First-principles data

crystal  symmetry  theory  remark  highest phonon wavenumber at q = 0 (without LO–TO splitting) [cm⁻¹]
Co₂Mg₃Y  P6/mmm  HSE06 hybrid DFT  without LO-TO splitting  408
Bi₄Sb₃Se  Pm  HSE06 hybrid DFT  doubtful: it relaxed to a cell whose proportions differ from the given one's by over 8%; without LO-TO splitting  144
MnGe4Te5  I4  DFT (PBEsol)  not the ground state; without LO-TO splitting  144
MnCoPd2Ni2  P2/m  r2SCAN meta-GGA  without LO-TO splitting  275
Al₅LaPd  P4/mmm  DFT (PBEsol)  without LO-TO splitting  327
Hg₂MgTe₅Zn₂  Imm2  SevenNet-0+D3(BJ) (machine-learned potential)  without LO-TO splitting  274
Mg₃PbSeTe₃  Pmm2  PET-OMat-S+D3(BJ) (machine-learned potential)  without LO-TO splitting  274
O₁₁Sc₂Si₄  P1̄  SevenNet-l3i5+D3(BJ) (machine-learned potential)  without LO-TO splitting  1058
Al₆Co₃Ni₂Rh  I4/mmm  r2SCAN meta-GGA  doubtful; without LO-TO splitting  395
FeMoV₂  Fm3̄m  DFT (PBEsol)  without LO-TO splitting  269
Ca₂GeZn  Fm3̄m  DFT (PBEsol)  without LO-TO splitting  194
Al₂Co₄CrNi  R3̄m  DFT (PBEsol)  without LO-TO splitting  364